formula & space group & case & method & remark & result \\
\hline
F-atom loss on electron ionization of gaseous FeF$_{2}$(CO)$_{2}$ (products: FeF(CO)$_{2}$⁺ + F + 2 e⁻) & - & - & r²SCAN-D4//ωB97X-D3(BJ) & not checked against measurements & thermodynamic energy threshold E$_{thr}$ at 0 K 12.37 eV \\
adlayer of MoCp on Si-terminated Mo3Si(110) & - & lateral cell area: 2.03 nm² & rev-vdW-DF2 & - & work function Φ at 3.9 nm⁻² 3.65 eV; q$_{Bader}$ per adsorbate (average, 3.9 nm⁻²) 0.10 e \\
β-Si$_{3}$N$_{4}$ & - & C interstitial (C$_\text{i}$), most favourable atomic arrangement for each defect charge & HSE06 hybrid DFT & not checked against measurements & (1−/0) acceptor level above the valence band 2.42 eV; linear pressure coefficient of ε(0/-1) − E$_{VBM}$ -2 meV/GPa; pressure coefficient of the energy separation from the (0/-1) level up to the CBM 16 meV/GPa \\
Al$_{2}$Cu & #140 & anti-site disordering, long-range order parameter S = 0.74, with 1 fully ordered and 0 fully disordered & GGA-PBEsol & - & typical nearest-neighbor distance d(Cu–Cu) 2.43 Å; typical d$_{NN}$(Cu→Al) 2.49 Å; typical nearest-neighbor distance d(Al–Al) 2.69 Å \\
the asymmetric 35.4° grain boundary (1 -4 1)/(-11 -4 5) (Σ27) in bcc Ta & - & - & RPBE & not checked against measurements & grain-boundary energy γ$_{GB}$ 1.27 J m⁻² \\
the aqueous cleavage of the Si-N bond of SiH-NH at a corner of the cage Si4(NH)6, whose other corners bear H (a cluster model of silicon nitride) by water & - & 3 further explicit waters, in pure water, associative path & PBE0-D3(BJ)/SMD//B3LYP-D4 & this method missed its lab check & ΔG(separated reactants → reactant complex) at 25 °C 0.5 kJ/mol; ΔG‡(TS1) vs. separated reactants (Si–O formation + H transfer, 25 °C) 76.1 kJ/mol; Gibbs free energy change for forming the intermediate adduct from the separated reactants at 25 °C 28.1 kJ/mol; free energy of the second transition state (Si–N bond breaking) relative to the isolated reactants at 25 °C 29.4 kJ/mol; ΔG of the product complex vs. separated reactants (25 °C) -98.4 kJ/mol \\
single iridium atom on the (100) face of tungsten & - & - & transition-state theory on PBEsol with r²SCAN+rVV10's prefactor & the same calculation in r2SCAN+rVV10 missed its lab check on barriers; the prefactor is assumed, and may be tenfold off & Γ$_{ex}$ per path for adatom exchange with a surface atom at 25 °C 1.8e-13 s⁻¹; Γ$_{ex}$ per path for adatom exchange with a surface atom at 100 °C 1.9e-08 s⁻¹; Γ$_{ex}$ per path for adatom exchange with a surface atom at 250 °C 0.010 s⁻¹; Γ$_{ex}$ per path for adatom exchange with a surface atom at 400 °C 16 s⁻¹ \\
gas-phase reaction WHCl4 → WCl3 + HCl & - & - & ωB97M(2)//PBE0-D3(BJ) & not checked against measurements; the products need a change of spin & one-step enthalpic barrier at 298 K 178.4 kJ/mol \\
bixbyite Sc$_{2}$O$_{3}$ & - & O monovacancy adjacent to a F atom occupying an O lattice site (VO–FO), most favourable atomic arrangement for each defect charge & DD-r²SCAN & not checked against measurements & lowest principal value of the elastic dipole tensor for q = +1, E$_{F}$ = E$_{VBM}$ (positive = expansive) 0.2 eV; middle eigenvalue of the elastic dipole tensor, charge state +1, E$_{F}$ at the valence band maximum (positive for lattice expansion) 0.9 eV; elastic dipole tensor, max. principal value (q = +1, E$_{F}$ at VBM, > 0 for expansion) 2.5 eV \\
rutile SnO$_{2}$ & #136 & In atom occupying a Sn lattice site (InSn), charge state -1, free-carrier scattering neglected, defect concentration 1 × 10²⁰ cm⁻³, directionally averaged & HSE06 (partly with r²SCAN force constants) + T-matrix and Boltzmann transport & the same calculation in r2SCAN missed its lab check on dopants that give free carriers & κ$_{L}$ (300 K, defect mass perturbation only) 47.7 W/m-K \\
the reaction CH2CH* → CH2C* + H* on Al/Ni-terminated NiAl(110) & - & - & harmonic transition-state theory on optB88-vdW//rev-vdW-DF2 & the same calculation in rev-vdW-DF2 missed its lab check on barriers & log10 of the rate constant of the forward reaction in s⁻¹ at 200 °C 8.3; log10 of the rate constant of the forward reaction in s⁻¹ at 300 °C 9.2; log10 of the rate constant of the forward reaction in s⁻¹ at 400 °C 9.8; log10 of the reverse reaction rate per site in s⁻¹ at unit coverages and 300 °C 8.2 \\
gas-phase dissociative electron attachment e⁻ + TiF3(NMe2) → TiF3⁻ + NMe2 & - & - & ωB97M-V//ωB97X-D3(BJ) & not checked against measurements & thermodynamic energy threshold E$_{thr}$ at 0 K 1.95 eV \\
gas-phase reaction SiF3(iPr-amd) → SiF3 + iPr-amd & - & iPr-amd: N,N'-diisopropylacetamidinato & PBE0-D3(BJ) & not checked against measurements & BDE_298 449.3 kJ/mol; ΔS of reaction at T = 298 K and p = 1 bar 203 J/(mol K) \\
a-SiO$_{2}$ (4.1 OH/nm²) & - & reaction O-H* + MoO2Cl2 → O-MoO2Cl* + HCl at a full inhibitor layer of 2,2,6,6-tetramethyl-3,5-heptanedione (enol) (bound by Hthd + OH* → C11H19O2* + H2O; 1.4 per nm²), A = 1.45 nm², P = 10 Pa & transition-state theory on ωB97M-V//r²SCAN+rVV10 & not checked against measurements; one patch of a glass that a learned potential made; the reference layer relaxed to a lower form; the slab has a lower form; with estimated vibrations & log₁₀ of the net reaction rate per surface site (s⁻¹) at 250 °C, side reactions ignored -1.7; log₁₀ of the net reaction rate per surface site (s⁻¹) at 400 °C, side reactions ignored -1.5; log₁₀ of the net reaction rate per surface site (s⁻¹) at 550 °C, side reactions ignored -1.3 \\
gas-phase ion-pair formation e⁻ + InCl2(NEt2) → InCl2⁻ + NEt2⁺ (rearranged) + e⁻ & - & - & ωB97M-V//ωB97X-D3(BJ) & not checked against measurements & thermodynamic energy threshold E$_{thr}$ at 0 K 4.17 eV \\
InN & - & O atom occupying a N lattice site (ON), charge state +1, free-carrier scattering neglected, defect concentration 1 × 10²⁰ cm⁻³, directionally averaged & PBEsol (partly with r²SCAN force constants) + T-matrix and Boltzmann transport & the same calculation in r2SCAN missed its lab check on dopants that give free carriers; the defect's scattering is probably a little low; the host's gap nearly or wholly closes in this functional & κ$_{lat}$ at 300 K with the defect modeled as a pure force-constant perturbation 93.5 W/m-K \\